NaKO (P3m1, #156) by GGA-PBEsol -> computed band gap 1.17 eV